Calculated properties

NbOsBi (space group F-43m) was studied in DFT (PBEsol), where its shear modulus (Hill average) equals 56.21 GPa, its Young's modulus (Hill average) equals 152.7 GPa, its elastic constant C11 equals 267.4 GPa, its elastic constant C12 equals 136.3 GPa, its elastic constant C44 equals 50.72 GPa and its Poisson's ratio (Hill average) equals 0.359.
Sr2H3Br (space group P-3m1) was studied in PET-OMat-S (machine-learned potential), where its shear modulus (Hill average) equals 20.92 GPa, its Young's modulus (Hill average) equals 52.29 GPa, its elastic constant C11 equals 69.08 GPa, its elastic constant C12 equals 27.54 GPa, its elastic constant C13 equals 14.14 GPa and its elastic constant C33 equals 65.18 GPa.
Within PET-OMAD-S (machine-learned potential), NiAs-type MgSe is found to have a shear modulus (Hill average) of 33.40 GPa, a Young's modulus (Hill average) of 85.02 GPa, an elastic constant C11 of 107.8 GPa, an elastic constant C12 of 44.29 GPa, an elastic constant C13 of 31.02 GPa and an elastic constant C33 of 133.3 GPa.
MgHfSiO5 (space group Cc) was studied in DFT (PBEsol), where its shear modulus (Hill average) equals 63.10 GPa, its Young's modulus (Hill average) equals 159.5 GPa, its Poisson's ratio (Hill average) equals 0.264, its longitudinal speed of sound in a polycrystal equals 6.097 km/s and its transverse speed of sound in a polycrystal equals 3.452 km/s.
Ag2HgSnS2Se2 (space group Fmm2) was studied in PET-OMat-S (machine-learned potential), where its shear modulus (Hill average) equals 14.52 GPa, its Young's modulus (Hill average) equals 39.36 GPa, its Poisson's ratio (Hill average) equals 0.356, its longitudinal speed of sound in a polycrystal equals 3.348 km/s, its transverse speed of sound in a polycrystal equals 1.585 km/s and its elastic Debye temperature equals 176.6 K.
AlGeTe2 (space group R-3m) was studied in MACE-MPA-0 (machine-learned potential), where its shear modulus (Hill average) equals 29.20 GPa, its Young's modulus (Hill average) equals 72.92 GPa, its elastic constant C11 equals 80.50 GPa, its elastic constant C12 equals 24.43 GPa, its elastic constant C13 equals 36.45 GPa and its elastic constant C33 equals 80.73 GPa.
InAl2AsPSb (space group C2) was studied in PET-MAD-S 1.6 (machine-learned potential), where its shear modulus (Hill average) equals 31.22 GPa, its Young's modulus (Hill average) equals 80.03 GPa, its highest zone-centre vibration of the computed cell equals 386.5 cm⁻¹, its energy of mixing from InAl2P2Sb and InAl2As2Sb in the Imm2 structure equals 0.081 meV/atom, its Poisson's ratio (Hill average) equals 0.282 and its Vickers hardness (empirical estimate) equals 4.714 GPa.
Within PET-OMat-S (machine-learned potential), InAl4P5 (space group R3m) is found to have a shear modulus (Hill average) of 43.17 GPa, a Young's modulus (Hill average) of 109.1 GPa, an elastic constant C11 of 141.2 GPa, an elastic constant C12 of 48.62 GPa, an elastic constant C13 of 39.66 GPa and an elastic constant C33 of 155.8 GPa.
Within PET-MAD-S 1.6 (machine-learned potential), Na3IF2 (space group P-3m1) is found to have a shear modulus (Hill average) of 16.50 GPa, a Young's modulus (Hill average) of 42.04 GPa, an elastic constant C11 of 58.90 GPa, an elastic constant C12 of 24.72 GPa, an elastic constant C13 of 21.86 GPa and an elastic constant C33 of 35.06 GPa.
Within SevenNet-l3i5 (machine-learned potential), Hf3WO8 (space group Immm) is found to have a shear modulus (Hill average) of 67.19 GPa, a Young's modulus (Hill average) of 181.1 GPa, a Poisson's ratio (Hill average) of 0.348, a longitudinal speed of sound in a polycrystal of 5.584 km/s, a transverse speed of sound in a polycrystal of 2.698 km/s and an elastic Debye temperature of 386.9 K.
Sr2AuO2Br (space group R-3m) was studied in SevenNet-l3i5 (machine-learned potential), where its shear modulus (Hill average) equals 15.88 GPa, its Young's modulus (Hill average) equals 42.87 GPa, its elastic constant C11 equals 76.94 GPa, its elastic constant C12 equals 41.32 GPa, its elastic constant C13 equals 29.07 GPa and its elastic constant C33 equals 76.58 GPa.
Sn3GeSi (space group R3m) was studied in MACE-MPA-0 (machine-learned potential), where its shear modulus (Hill average) equals 15.19 GPa, its Young's modulus (Hill average) equals 41.05 GPa, its elastic constant C11 equals 69.62 GPa, its elastic constant C12 equals 37.54 GPa, its elastic constant C13 equals 31.29 GPa and its elastic constant C33 equals 74.98 GPa.
Within MACE-MPA-0 (machine-learned potential), Nb4ZnC2P (space group P-6m2) is found to have a shear modulus (Hill average) of 95.82 GPa, a Young's modulus (Hill average) of 243.7 GPa, an elastic constant C11 of 309.0 GPa, an elastic constant C12 of 120.4 GPa, an elastic constant C13 of 129.0 GPa and an elastic constant C33 of 237.4 GPa.
Within PET-OMAD-S (machine-learned potential), Hf2PdCu3 (space group P4mm) is found to have a shear modulus (Hill average) of 42.79 GPa, a Young's modulus (Hill average) of 116.7 GPa, an elastic constant C11 of 158.5 GPa, an elastic constant C12 of 142.5 GPa, an elastic constant C13 of 110.0 GPa and an elastic constant C33 of 252.0 GPa.
Within PET-OMat-S (machine-learned potential), Li2MgIr3Ni3Ga3 (space group Imm2) is found to have a shear modulus (Hill average) of 66.33 GPa, a Young's modulus (Hill average) of 173.8 GPa, a highest zone-centre vibration of the computed cell of 454.3 cm⁻¹, an energy of mixing from MgIrNiGa and LiIrNiGa in the F-43m structure of -2.668 meV/atom, a Poisson's ratio (Hill average) of 0.310 and a longitudinal speed of sound in a polycrystal of 4.739 km/s.
Within PET-OMat-S (machine-learned potential), CsNaMg2Bi2 (space group P4mm) is found to have a shear modulus (Hill average) of 7.26 GPa, a Young's modulus (Hill average) of 18.13 GPa, an elastic constant C11 of 39.47 GPa, an elastic constant C12 of 3.20 GPa, an elastic constant C13 of 5.25 GPa and an elastic constant C33 of 13.49 GPa.
Within MEAM (force field), MnCo7 (space group Fm-3m) is found to have a shear modulus (Hill average) of 80.26 GPa, a Young's modulus (Hill average) of 211.5 GPa, an elastic constant C11 of 271.3 GPa, an elastic constant C12 of 153.9 GPa, an elastic constant C44 of 98.99 GPa and a Poisson's ratio (Hill average) of 0.317.
Within PET-OMat-S (machine-learned potential), Zn3S2Te (space group I-4m2) is found to have a shear modulus (Hill average) of 26.99 GPa, a Young's modulus (Hill average) of 69.93 GPa, an elastic constant C11 of 105.3 GPa, an elastic constant C12 of 22.44 GPa, an elastic constant C13 of 44.83 GPa and an elastic constant C33 of 78.44 GPa.
ZnInAlSe3Te (space group P1) was studied in PET-OMAD-S (machine-learned potential), where its shear modulus (Hill average) equals 20.85 GPa, its Young's modulus (Hill average) equals 52.54 GPa, its Poisson's ratio (Hill average) equals 0.260, its longitudinal speed of sound in a polycrystal equals 3.543 km/s, its transverse speed of sound in a polycrystal equals 2.019 km/s and its elastic Debye temperature equals 224.1 K.
Within PET-OMAD-S (machine-learned potential), ScCuSnS3 (space group P21/m) is found to have a shear modulus (Hill average) of 17.45 GPa, a Young's modulus (Hill average) of 46.79 GPa, a Poisson's ratio (Hill average) of 0.341, a longitudinal speed of sound in a polycrystal of 3.897 km/s, a transverse speed of sound in a polycrystal of 1.917 km/s and an elastic Debye temperature of 240.8 K.
VMo5Ni2 (space group P-4m2) was studied in PET-OMat-S (machine-learned potential), where its shear modulus (Hill average) equals 85.37 GPa, its Young's modulus (Hill average) equals 227.6 GPa, its highest zone-centre vibration of the computed cell equals 288.8 cm⁻¹, its energy of mixing from V3Ni and Mo3Ni in the Pm-3n structure equals 1.296 meV/atom, its Poisson's ratio (Hill average) equals 0.333 and its longitudinal speed of sound in a polycrystal equals 6.006 km/s.
PtCd5 (space group P-6m2) was studied in PET-OMat-S (machine-learned potential), where its shear modulus (Hill average) equals 11.24 GPa, its Young's modulus (Hill average) equals 31.44 GPa, its elastic constant C11 equals 70.23 GPa, its elastic constant C12 equals 47.81 GPa, its elastic constant C13 equals 41.62 GPa and its elastic constant C33 equals 66.25 GPa.
Sc4GeO8 (space group C2/m) was studied in DFT (PBEsol), where its shear modulus (Hill average) equals 55.79 GPa, its Young's modulus (Hill average) equals 146.7 GPa, its Poisson's ratio (Hill average) equals 0.315, its longitudinal speed of sound in a polycrystal equals 7.087 km/s and its transverse speed of sound in a polycrystal equals 3.687 km/s.
CaAlGa3O7 (space group P1) was studied in SevenNet-0 (machine-learned potential), where its shear modulus (Hill average) equals 36.51 GPa, its Young's modulus (Hill average) equals 97.82 GPa, its highest zone-centre vibration of the computed cell equals 821.9 cm⁻¹, its energy of mixing from CaGa4O7 and CaAl4O7 in the C2/c structure equals 0.039 meV/atom, its Poisson's ratio (Hill average) equals 0.340 and its longitudinal speed of sound in a polycrystal equals 6.194 km/s.
Within PET-OMat-S (machine-learned potential), Rb3Ag3Sb2 (space group R-3m) is found to have a shear modulus (Hill average) of 6.39 GPa, a Young's modulus (Hill average) of 16.78 GPa, an elastic constant C11 of 24.21 GPa, an elastic constant C12 of 7.13 GPa, an elastic constant C13 of 10.90 GPa and an elastic constant C33 of 30.59 GPa.
Within DFT (PBEsol), ScIn3Te6 (space group R3) is found to have a shear modulus (Hill average) of 11.64 GPa, a Young's modulus (Hill average) of 32.36 GPa, an elastic constant C11 of 71.71 GPa, an elastic constant C12 of 45.27 GPa, an elastic constant C13 of 36.42 GPa and an elastic constant C33 of 65.57 GPa.
ScTiIr (space group P-62m) was studied in PET-OMAD-S (machine-learned potential), where its shear modulus (Hill average) equals 37.54 GPa, its Young's modulus (Hill average) equals 103.0 GPa, its elastic constant C11 equals 178.7 GPa, its elastic constant C12 equals 124.7 GPa, its elastic constant C13 equals 103.7 GPa and its elastic constant C33 equals 191.4 GPa.
Within PET-OMat-S (machine-learned potential), TaAu4 (space group I4/m) is found to have a shear modulus (Hill average) of 29.97 GPa, a Young's modulus (Hill average) of 84.60 GPa, an elastic constant C11 of 196.1 GPa, an elastic constant C12 of 146.4 GPa, an elastic constant C13 of 145.1 GPa and an elastic constant C33 of 171.6 GPa.
PtCu3Ag2 (space group P-3m1) was studied in MACE-MPA-0 (machine-learned potential), where its shear modulus (Hill average) equals 44.28 GPa, its Young's modulus (Hill average) equals 119.0 GPa, its elastic constant C11 equals 208.9 GPa, its elastic constant C12 equals 100.1 GPa, its elastic constant C13 equals 81.54 GPa and its elastic constant C33 equals 200.4 GPa.
CsBaN3O6 (space group R3) was studied in MACE-MPA-0 (machine-learned potential), where its shear modulus (Hill average) equals 5.66 GPa, its Young's modulus (Hill average) equals 15.49 GPa, its elastic constant C11 equals 26.02 GPa, its elastic constant C12 equals 12.97 GPa, its elastic constant C13 equals 17.45 GPa and its elastic constant C33 equals 33.16 GPa.
Gd3RhZn2 (space group P4/mmm) was studied in PET-OMat-S (machine-learned potential), where its shear modulus (Hill average) equals 19.56 GPa, its Young's modulus (Hill average) equals 53.03 GPa, its elastic constant C11 equals 87.74 GPa, its elastic constant C12 equals 53.05 GPa, its elastic constant C13 equals 49.72 GPa and its elastic constant C33 equals 74.55 GPa.
Within PET-OMAD-S (machine-learned potential), VPd2Ag (space group P4/mmm) is found to have a shear modulus (Hill average) of 65.01 GPa, a Young's modulus (Hill average) of 172.8 GPa, an elastic constant C11 of 282.8 GPa, an elastic constant C12 of 87.90 GPa, an elastic constant C13 of 137.3 GPa and an elastic constant C33 of 228.6 GPa.